Compound  System  Functional  Remark  C 1s binding energy (referenced to the vacuum level of the adsorbate-free surface, calibrated to one measured line) [eV]
α-cristobalite SiO2(101) with OSiMe3 and OH coverages of 2.4 and 2.4 nm⁻²  C atom (in C2H2; bonded to H and C, and to Si of the surface) of reacted C2H2 (turned into C3H5 (with CH3 from the slab, on Si)), adsorbate coverage of 0.61 per nm²  r2SCAN ΔSCF on r2SCAN+rVV10 geometries  its lab check passed, but had no case like this; one of several forms of this termination; other products may be lower  288.36